Simulation summary

Crystal	Space group	System	Functional	Remark	Result
In0.667Sc5.333WO12	R-3	statistically disordered mixed crystal	DFT (r2SCAN)	-	mixing energy 7.1 meV/atom; interaction parameter 0.226 eV per shared site; density 5.29 g/cm³; volume above Vegard's law 0.1 %
Ba2InGaO5	Imma	-	r²SCAN with HSE06 band edges	-	p type limit above valence band 0.30 eV; n type limit below conduction band 0.02 eV
(112)-oriented Ba2Mg3In5 surface	P-4m2	terminated by 2 In, with Ba2Mg3In beneath	DFT (r2SCAN)	-	tensile surface stress averaged over directions 0.4 N/m
(110)-oriented Ca2ZrTiGe2O10 surface	P-1	O-terminated, with O, O, O and Ca2ZrTiGe2O2 beneath	DFT (r2SCAN)	-	outer atoms move out from slab middle (O) -0.19 Å
Lu0.625Bi0.375VO4	I41/amd	random alloy	hybrid DFT (HSE06)	-	calculated band gap 4.08 eV
(110)-oriented Tl2Au2P2Se6 surface	C2/m	Se-terminated, with Tl beneath	r²SCAN+rVV10	-	outer atoms move out from slab middle (Se) 0.08 Å
tetragonal WO3	P4/ncc	vacant oxygen site (Va_O), growth environment most conducive to this defect, lattice site 4c (0.25, 0.25, 0.5)	r²SCAN with HSE06 band edges	further charges may be stable; The perfect crystal gains by a distortion that a defect or a carrier set off in the larger supercell, so it is probably unstable at 0 K, and these numbers are for the undistorted form	formation energy with Fermi level at valence band top (charge +2) -4.57 eV; formation energy with Fermi level at valence band top (charge +1) -2.23 eV; formation energy with Fermi level at valence band top (charge 0) 0.12 eV
(110)-oriented MgZnTe2 surface	I-42d	Te-terminated, with MgZn beneath, from the bulk band edges	hybrid DFT (HSE06)	-	ionization energy 5.99 eV
Ba6SrZr(BO3)6	R-3	nitrogen substituting for oxygen (N_O), Wyckoff position 18f (0.04, 0.15, 0.38)	r²SCAN with HSE06 band edges	-	unpaired electrons (charge +1) 0.00; unpaired electrons (charge 0) 1; unpaired electrons (charge -1) 0.00
Cu2InGaTe2Se2	C2	magnesium substituting for indium (Mg_In), growth conditions giving the lowest defect formation energy	r²SCAN+rVV10 with HSE06 band edges	-	formation energy with Fermi level at valence band top (charge 0) 0.76 eV; formation energy with Fermi level at valence band top (charge -1) 0.79 eV
Sc2TeSe2	Immm	nitrogen substituting for selenium (N_Se), growth conditions giving the lowest defect formation energy	r²SCAN+rVV10 with HSE06 band edges	-	formation energy with Fermi level in mid gap 0.94 eV
C2H6CdO6	P21/c	(100) surface, ending in H over O and H, from the bulk band edges	hybrid DFT (HSE06)	-	electron affinity 0.97 eV
ZnAu2F8	P21/c	neutral Zn vacancy, Zn-rich	DFT (r2SCAN)	-	formation energy 8.29 eV
(11-1)-oriented MnTaO4 surface	P2/c	O-terminated, with O, O and MnTa beneath, from the bulk band edges	r²SCAN+U	-	ionization energy 6.25 eV
(100)-oriented La3AlO surface	Pm-3m	La2O-terminated, with LaAl beneath and, on the other side, LaAl-terminated, with La2O beneath	r²SCAN+rVV10	-	mean surface energy 1.05 J/m²; mean tensile surface stress averaged over directions 1.2 N/m
(021)-oriented Ba4Ir3O10 surface	Cmce	BaO-terminated, with Ir beneath and, on the other side, Ba-terminated, with O beneath	DFT (r2SCAN)	-	mean surface energy 1.02 J/m²; mean tensile surface stress averaged over directions 0.5 N/m